First-principles data

(dimethylamino)dimethyl(octyl)silane adsorbed on methylated a-SiO2 slab modeling SiOCH, bearing 2.8 Si-CH3 groups and 1.4 OH groups per nm² (surface cell area 2.90 nm²) was studied in transition-state theory on rev-vdW-DF2//r²SCAN+rVV10 (remark: not checked against measurements; one patch of a glass that a learned potential made; the slab may have a lower form), where its Arrhenius activation energy E_a,des for desorption of the intact molecule, T = 250 °C equals 0.91 eV, its lg(k_des/s⁻¹), molecular desorption, T = 150 °C equals 10.1 and its lg(k_des/s⁻¹), molecular desorption, T = 250 °C equals 12.2.
Within transition-state theory on r²SCAN+rVV10, MoF6 adsorbed on amorphous Si3N4 bearing 4.3 fluorine atoms and 4.3 NH groups per square nanometer (surface cell area 1.16 nm²) (remark: not checked against measurements; one patch of a glass that a learned potential made; the slab has a lower form) is found to have an Arrhenius activation energy E_a,des for desorption of the intact molecule, T = 250 °C of 0.52 eV, a lg(A/s⁻¹) for desorption of the undissociated molecule, T = 250 °C of 17.7, a lg(k_des/s⁻¹), molecular desorption, T = 150 °C of 11.5 and a lg(k_des/s⁻¹), molecular desorption, T = 250 °C of 12.7.